Computed values

At the DFT-r2SCAN level, Ti₄AgSe₈ (F4̄3m) shows a Fermi-level DOS projected onto Ag 4d orbitals (per eV per Ag atom) of 0.014, a Fermi-level DOS projected onto Ti 3d orbitals (per eV per Ti atom) of 0.60 and a Fermi-level DOS projected onto Se 4p orbitals (per eV per Se atom) of 0.044. According to DFT-r2SCAN, Au₂PtCa₅ (Pbam) has a Fermi-level DOS projected onto Ca 3d orbitals (per eV per Ca atom) of 0.39, a Fermi-level DOS projected onto Pt 5d orbitals (per eV per Pt atom) of 0.055 and a Fermi-level DOS projected onto Au 5d orbitals (per eV per Au atom) of 0.030. At the DFT-r2SCAN level, La5ScMg2 (I4/mmm) shows a Fermi-level DOS projected onto La 5d orbitals (per eV per La atom) of 1.33, a Fermi-level DOS projected onto La 4f orbitals (per eV per La atom) of 0.13 and a Fermi-level DOS projected onto Sc 3d orbitals (per eV per Sc atom) of 0.91. According to DFT-r2SCAN, Zn₂Rh₂B (P4/mbm) has a Fermi-level DOS projected onto Rh 4d orbitals (per eV per Rh atom) of 0.28, a Fermi-level DOS projected onto Zn 3d orbitals (per eV per Zn atom) of 0.010 and a Fermi-level DOS projected onto B 2p orbitals (per eV per B atom) of 0.14. According to DFT-r2SCAN, In₃MoNb₁₂ (Pmmm) has a Fermi-level DOS projected onto Nb 4d orbitals (per eV per Nb atom) of 1.08, a Fermi-level DOS projected onto Mo 4d orbitals (per eV per Mo atom) of 0.45, a Fermi-level DOS projected onto In 5s orbitals (per eV per In atom) of 0.024 and a Fermi-level DOS projected onto In 5p orbitals (per eV per In atom) of 0.27. At the DFT-r2SCAN level, MoNb₂Ta (P4/mmm) shows a Fermi-level DOS projected onto Ta 5d orbitals (per eV per Ta atom) of 1.05, a Fermi-level DOS projected onto Nb 4d orbitals (per eV per Nb atom) of 0.84 and a Fermi-level DOS projected onto Mo 4d orbitals (per eV per Mo atom) of 0.84. According to r2SCAN+U, PtNiO₄ (Cmmm) has a Fermi-level DOS projected onto Ni 3d orbitals (per eV per Ni atom) of 0.068, a Fermi-level DOS projected onto Pt 5d orbitals (per eV per Pt atom) of 0.17 and a Fermi-level DOS projected onto O 2p orbitals (per eV per O atom) of 0.10. At the DFT-r2SCAN level, Ni₂ZrSc₃ (Pmc2₁) shows a Fermi-level DOS projected onto Sc 3d orbitals (per eV per Sc atom) of 0.92, a Fermi-level DOS projected onto Zr 4d orbitals (per eV per Zr atom) of 0.99 and a Fermi-level DOS projected onto Ni 3d orbitals (per eV per Ni atom) of 0.35. According to DFT-r2SCAN, PdNiV (Pmmm) has a Fermi-level DOS projected onto V 3d orbitals (per eV per V atom) of 1.04, a Fermi-level DOS projected onto Ni 3d orbitals (per eV per Ni atom) of 0.57 and a Fermi-level DOS projected onto Pd 4d orbitals (per eV per Pd atom) of 0.22. According to DFT-r2SCAN, CuTi₄Hf (P4/mmm) has a Fermi-level DOS projected onto Hf 5d orbitals (per eV per Hf atom) of 1.18, a Fermi-level DOS projected onto Ti 3d orbitals (per eV per Ti atom) of 0.83 and a Fermi-level DOS projected onto Cu 3d orbitals (per eV per Cu atom) of 0.087. At the DFT-r2SCAN level, Sn₄Cu₂EuSr (Amm2) shows a Fermi-level DOS projected onto Sr 4d orbitals (per eV per Sr atom) of 0.28, a Fermi-level DOS projected onto Eu 5d orbitals (per eV per Eu atom) of 0.37, a Fermi-level DOS projected onto Eu 4f orbitals (per eV per Eu atom) of 0.59, a Fermi-level DOS projected onto Cu 3d orbitals (per eV per Cu atom) of 0.095, a Fermi-level DOS projected onto Sn 5s orbitals (per eV per Sn atom) of 0.041 and a Fermi-level DOS projected onto Sn 5p orbitals (per eV per Sn atom) of 0.29. At the r2SCAN+U level, Ag3MnI2F6 (C2/m) shows a Fermi-level DOS projected onto Ag 4d orbitals (per eV per Ag atom) of 0.44, a Fermi-level DOS projected onto Mn 3d orbitals (per eV per Mn atom) of 0.045, a Fermi-level DOS projected onto I 5p orbitals (per eV per I atom) of 1.25 and a Fermi-level DOS projected onto F 2p orbitals (per eV per F atom) of 0.057. At the DFT-r2SCAN level, Pt₃Gd₇ (P6₃mc) shows a Fermi-level DOS projected onto Gd 5d orbitals (per eV per Gd atom) of 0.62, a Fermi-level DOS projected onto Gd 4f orbitals (per eV per Gd atom) of 0.029 and a Fermi-level DOS projected onto Pt 5d orbitals (per eV per Pt atom) of 0.082. At the DFT-r2SCAN level, Co₆Nb₇ (R3̄m) shows a Fermi-level DOS projected onto Nb 4d orbitals (per eV per Nb atom) of 0.89 and a Fermi-level DOS projected onto Co 3d orbitals (per eV per Co atom) of 0.77. According to DFT-r2SCAN, Zr3Fe2Si4 (C2/m) has a Fermi-level DOS projected onto Zr 4d orbitals (per eV per Zr atom) of 0.55, a Fermi-level DOS projected onto Fe 3d orbitals (per eV per Fe atom) of 0.73 and a Fermi-level DOS projected onto Si 3p orbitals (per eV per Si atom) of 0.11. At the DFT-r2SCAN level, CrV₅Ge₂ (P4̄m2) shows a Fermi-level DOS projected onto V 3d orbitals (per eV per V atom) of 1.18, a Fermi-level DOS projected onto Cr 3d orbitals (per eV per Cr atom) of 1.10, a Fermi-level DOS projected onto Ge 4s orbitals (per eV per Ge atom) of 0.010 and a Fermi-level DOS projected onto Ge 4p orbitals (per eV per Ge atom) of 0.12. At the DFT-r2SCAN level, RhBiTe (Pmn2₁) shows a Fermi-level DOS projected onto Bi 6s orbitals (per eV per Bi atom) of 0.031, a Fermi-level DOS projected onto Bi 6p orbitals (per eV per Bi atom) of 0.13, a Fermi-level DOS projected onto Rh 4d orbitals (per eV per Rh atom) of 0.26, a Fermi-level DOS projected onto Te 5s orbitals (per eV per Te atom) of 0.029 and a Fermi-level DOS projected onto Te 5p orbitals (per eV per Te atom) of 0.20. According to DFT-r2SCAN, Au₁₂AgPd₃ (P4/mmm) has a Fermi-level DOS projected onto Pd 4d orbitals (per eV per Pd atom) of 0.25, a Fermi-level DOS projected onto Ag 4d orbitals (per eV per Ag atom) of 0.034 and a Fermi-level DOS projected onto Au 5d orbitals (per eV per Au atom) of 0.14. At the DFT-r2SCAN level, CuCoHf₂ (Fm3̄m) shows a Fermi-level DOS projected onto Hf 5d orbitals (per eV per Hf atom) of 0.77, a Fermi-level DOS projected onto Co 3d orbitals (per eV per Co atom) of 0.17 and a Fermi-level DOS projected onto Cu 3d orbitals (per eV per Cu atom) of 0.13. According to DFT-r2SCAN, Zn₅CuCo₂Sc₂ (P4/mbm) has a Fermi-level DOS projected onto Sc 3d orbitals (per eV per Sc atom) of 0.88, a Fermi-level DOS projected onto Co 3d orbitals (per eV per Co atom) of 0.79, a Fermi-level DOS projected onto Cu 3d orbitals (per eV per Cu atom) of 0.11 and a Fermi-level DOS projected onto Zn 3d orbitals (per eV per Zn atom) of 0.014. At the DFT-r2SCAN level, YNiZn (P-62m) shows a Fermi-level DOS projected onto Y 4d orbitals (per eV per Y atom) of 1.02, a Fermi-level DOS projected onto Ni 3d orbitals (per eV per Ni atom) of 0.45 and a Fermi-level DOS projected onto Zn 3d orbitals (per eV per Zn atom) of 0.010. At the r2SCAN+U level, OsNiBa₂O₆ (P3̄m1) shows a Fermi-level DOS projected onto Ba 5d orbitals (per eV per Ba atom) of 0.094, a Fermi-level DOS projected onto Ni 3d orbitals (per eV per Ni atom) of 0.10, a Fermi-level DOS projected onto Os 5d orbitals (per eV per Os atom) of 2.36 and a Fermi-level DOS projected onto O 2p orbitals (per eV per O atom) of 0.42. At the DFT-r2SCAN level, AlGaSr (P4/nmm) shows a Fermi-level DOS projected onto Sr 4d orbitals (per eV per Sr atom) of 0.21, a Fermi-level DOS projected onto Ga 4s orbitals (per eV per Ga atom) of 0.018, a Fermi-level DOS projected onto Ga 4p orbitals (per eV per Ga atom) of 0.15 and a Fermi-level DOS projected onto Al 3p orbitals (per eV per Al atom) of 0.11. According to DFT-r2SCAN, Sn₄Pd₁₅V (P4/mmm) has a Fermi-level DOS projected onto V 3d orbitals (per eV per V atom) of 0.98, a Fermi-level DOS projected onto Pd 4d orbitals (per eV per Pd atom) of 0.13, a Fermi-level DOS projected onto Sn 5s orbitals (per eV per Sn atom) of 0.023 and a Fermi-level DOS projected onto Sn 5p orbitals (per eV per Sn atom) of 0.18. At the DFT-r2SCAN level, ZnRh₅Zr₂B₂ (P4/mbm) shows a Fermi-level DOS projected onto Zr 4d orbitals (per eV per Zr atom) of 0.57, a Fermi-level DOS projected onto Rh 4d orbitals (per eV per Rh atom) of 0.25, a Fermi-level DOS projected onto Zn 3d orbitals (per eV per Zn atom) of 0.008 and a Fermi-level DOS projected onto B 2p orbitals (per eV per B atom) of 0.11. At the DFT-r2SCAN level, CuPtRhTi (F4̄3m) shows a Fermi-level DOS projected onto Ti 3d orbitals (per eV per Ti atom) of 0.48, a Fermi-level DOS projected onto Rh 4d orbitals (per eV per Rh atom) of 0.26, a Fermi-level DOS projected onto Pt 5d orbitals (per eV per Pt atom) of 0.14 and a Fermi-level DOS projected onto Cu 3d orbitals (per eV per Cu atom) of 0.041. At the DFT-r2SCAN level, PdHfGe (P2₁/m) shows a Fermi-level DOS projected onto Hf 5d orbitals (per eV per Hf atom) of 0.38, a Fermi-level DOS projected onto Pd 4d orbitals (per eV per Pd atom) of 0.13, a Fermi-level DOS projected onto Ge 4s orbitals (per eV per Ge atom) of 0.007 and a Fermi-level DOS projected onto Ge 4p orbitals (per eV per Ge atom) of 0.097. According to DFT-r2SCAN, AlAu₂Mg (P4/mmm) has a Fermi-level DOS projected onto Au 5d orbitals (per eV per Au atom) of 0.056 and a Fermi-level DOS projected onto Al 3p orbitals (per eV per Al atom) of 0.24. According to DFT-r2SCAN, NaPbTi2O6 (C2/c) has a Fermi-level DOS projected onto Pb 6s orbitals (per eV per Pb atom) of 0.54, a Fermi-level DOS projected onto Pb 6p orbitals (per eV per Pb atom) of 0.005, a Fermi-level DOS projected onto Ti 3d orbitals (per eV per Ti atom) of 0.10 and a Fermi-level DOS projected onto O 2p orbitals (per eV per O atom) of 0.13. At the DFT-r2SCAN level, PtZrGe (Pnma) shows a Fermi-level DOS projected onto Zr 4d orbitals (per eV per Zr atom) of 0.13, a Fermi-level DOS projected onto Pt 5d orbitals (per eV per Pt atom) of 0.040, a Fermi-level DOS projected onto Ge 4s orbitals (per eV per Ge atom) of 0.001 and a Fermi-level DOS projected onto Ge 4p orbitals (per eV per Ge atom) of 0.022. At the DFT-r2SCAN level, FeMn₃Ta₄ (Pmmm) shows a Fermi-level DOS projected onto Ta 5d orbitals (per eV per Ta atom) of 0.37, a Fermi-level DOS projected onto Mn 3d orbitals (per eV per Mn atom) of 0.29 and a Fermi-level DOS projected onto Fe 3d orbitals (per eV per Fe atom) of 0.97. At the DFT-r2SCAN level, Zn₁₂Au₇Ca₂ (P3̄) shows a Fermi-level DOS projected onto Ca 3d orbitals (per eV per Ca atom) of 0.41, a Fermi-level DOS projected onto Au 5d orbitals (per eV per Au atom) of 0.049 and a Fermi-level DOS projected onto Zn 3d orbitals (per eV per Zn atom) of 0.005.